First-principles data

trigonal Pt$_{2}$Al$_{3}$ (P$\bar{3}$m1, #164), freestanding [0001]-oriented nanowire, 0.81 nm in diameter,, 17 atoms/cell, cell formula Al$_{10}$Pt$_{7}$, 300 K, I ∥ wire axis by RPBE on rescaled r²SCAN geometries (remark: not checked against measurements) → ballistic conductance 4.95 G₀, ballistic conductance per cross-sectional area 0.716 ×10¹⁵ S/m², ratio to the bulk's ballistic conductance per area 2.22, ratio to the bulk's conductivity (at the same constant relaxation time) 1.40